Formula	System	Method	Remark	log10 θeq of the intact molecule at 250 °C, neglecting reactions
methylated amorphous SiO2 with 2.8 Si-CH3/nm² and 1.4 OH/nm² (model of SiOCH)	(benzene)(1,3-cyclohexadiene)ruthenium adsorbed on a full inhibitor layer of acetic acid (bound by AcOH + OH* → C2H3O2* + H2O; 0.7 per nm²), 1.45 nm² slab cell, gas phase at 10 Pa	transition-state theory on ωB97M-V//r²SCAN+rVV10	not checked against measurements; one patch of a glass that a learned potential made; the slab may have a lower form; with estimated vibrations	-8.3
clean a-Al2O3 surface	MoOCl4 adsorbed, 1.11 nm² slab cell, gas phase at 10 Pa	transition-state theory on ωB97M-V//r²SCAN+rVV10	not checked against measurements; one patch of a glass that a learned potential made; the adsorbed molecule has a nearly broken bond	0.0
non-crystalline Si3N4 with 4.3 surface NH2 and 4.3 surface NH per square nanometer	AsH3 adsorbed, 1.16 nm² slab cell, gas phase at 10 Pa	transition-state theory on ωB97M-V//r²SCAN+rVV10	not checked against measurements; one patch of a glass that a learned potential made; the slab has a lower form	-7.6
bare ruthenium(0001)	bis(ethylcyclopentadienyl)ruthenium adsorbed on a full inhibitor layer of thiophene (bound by thiophene → C4H4S*; 2.5 per nm²), less one molecule per cell,, 1.57 nm² slab cell, gas phase at 10 Pa	transition-state theory on optB88-vdW//r²SCAN+rVV10	not checked against measurements; with estimated vibrations	-2.8
bare tungsten(110)	(cyclopentadienyl)tris(dimethylamido)hafnium adsorbed on a full inhibitor layer of butanal (bound by butanal → C4H7O* + ½ H2; 4.0 per nm²), less one molecule per cell,, 1.48 nm² slab cell, gas phase at 10 Pa	transition-state theory on rev-vdW-DF2//r²SCAN+rVV10	not checked against measurements; with estimated vibrations	-8.3
bare Mo(110)	1-hexyne adsorbed, 1.12 nm² cell, gas at 10 Pa	transition-state theory on r²SCAN+rVV10	-	0.0
pristine TiN(100)	bis(ethylcyclopentadienyl)ruthenium adsorbed on a full inhibitor layer of benzotriazole (bound by benzotriazole → C6H4N3* + ½ H2; 5.0 per nm²), less one molecule per cell,, 1.78 nm² slab cell, gas phase at 10 Pa	transition-state theory on optB88-vdW//r²SCAN+rVV10	not checked against measurements; with estimated vibrations	-7.3
a-HfO2 with a surface OH coverage of 6.7 per nm²	(cyclopentadienyl)tris(dimethylamido)hafnium adsorbed on a full inhibitor layer of methanesulfonic acid (bound by MeSO3H + OH* → CH3SO3* + H2O; 4.2 per nm²), 1.19 nm² slab cell, gas phase at 10 Pa	transition-state theory on HSE06-D3(BJ)//r²SCAN+rVV10	not checked against measurements; one patch of a glass that a learned potential made; with estimated vibrations	-7.7